{"compound": "Si hopping along Si⁰-Si³⁺-O at a Si(110)/SiO2 interface, model D (entry 1: Si-Si 2.29 Å, Si-O-Si 115°)", "method": "PET-MAD (a learned potential)", "energy change ΔE of the diffusion jump [eV]": -0.0293, "hopping barrier [eV]": 0.28}
{"compound": "elementary diffusion step of thallium along O–Si(IV)–O at the SiO₂/Si(001) interface with +5.9% applied strain (model A, around site 30, Si–O–Si bridge angles 161° and 154°)", "method": "PET-MAD (a learned potential)", "energy change ΔE of the diffusion jump [eV]": -4.09, "hopping barrier [eV]": 0.221}
{"compound": "S diffusion step along Si(0)-Si(+2)-CH₂ (CH₂ instead of O) at the (110)-oriented Si/SiO₂ boundary subjected to +3.0% strain (structural model H, entry no. 20: 2.40 Å Si-Si bond, 129° Si-O-Si angle)", "method": "HSE06", "energy change ΔE of the diffusion jump [eV]": 1.11, "hopping barrier [eV]": 3.62}
{"compound": "B migrating along the Si⁰–Si³⁺–O path at the Si(110)/SiO₂ interface under +1.0% strain (charge state +1, model A, entry 1: Si–Si = 2.33 Å, Si–O–Si = 125°)", "method": "HSE06", "energy change ΔE of the diffusion jump [eV]": -0.978, "hopping barrier [eV]": 0.931}
{"compound": "Se migration along the Si⁰-Si²⁺-O path at the Si(001)/SiO₂ interface under +1.5% strain (model B, entry 21, Si-Si bond length 2.35 Å, Si-O-Si bond angle 142°)", "method": "PET-MAD (a learned potential)", "energy change ΔE of the diffusion jump [eV]": 2.52, "hopping barrier [eV]": 2.52}
{"compound": "O jump along Ge–CH₂–Si(IV) (substitutional Ge at one Si(IV) site and CH₂ at the O site) in amorphous SiO₂ with an oxygen-vacancy defect (across 43: Si–O–Si = 158°)", "method": "HSE06 (CP2K, on relaxed structures, test path: True)", "energy change ΔE of the diffusion jump [eV]": -0.767, "hopping barrier [eV]": 2.32}
{"compound": "oxygen diffusion via Si⁰–Si²⁺–O at the +6.0% strained Si(001)/SiO₂ interface (model B, entry 30, d(Si–Si) = 2.37 Å, ∠Si–O–Si = 143°)", "method": "PET-MAD (a learned potential)", "energy change ΔE of the diffusion jump [eV]": 5.31, "hopping barrier [eV]": 5.32}
{"compound": "germanium diffusion via Si⁰–Si²⁺–O at the +0.6% strained Si(001)/SiO₂ interface (model A, entry 3, d(Si–Si) = 2.40 Å, ∠Si–O–Si = 126°)", "method": "r2SCAN (CP2K, on a learned potential's structure)", "energy change ΔE of the diffusion jump [eV]": -0.0308, "hopping barrier [eV]": 0.797}
{"compound": "a-SiO₂ model G, O migration path Si(4+)-CH₂-Si(4+) (O replaced by CH₂, across #21, Si-O-Si 130 deg)", "method": "PET-MAD (a learned potential)", "energy change ΔE of the diffusion jump [eV]": -0.182, "hopping barrier [eV]": 2.61}
{"compound": "P hopping along O-Si⁴⁺-O at a Si(111)/SiO2 interface, model A (around 20: Si-O-Si 140° and 120°) at -3.1% strain", "method": "r2SCAN (CP2K, on a learned potential's structure)", "energy change ΔE of the diffusion jump [eV]": -0.095, "hopping barrier [eV]": 2.07}
{"compound": "O–Si(IV)–O hop of copper in the +1 charge state around site 55 in model B of amorphous SiO₂ (∠Si–O–Si = 130° and 135°)", "method": "PET-MAD (a learned potential)", "energy change ΔE of the diffusion jump [eV]": 0.621, "hopping barrier [eV]": 0.963}
{"compound": "C diffusion hop along (NH)_O–Si⁴⁺–O in Si(001)/SiO₂ interface model A (around site 25, ∠Si–O–Si = 148° and 114°)", "method": "HSE06", "energy change ΔE of the diffusion jump [eV]": 1.57, "hopping barrier [eV]": 4.37}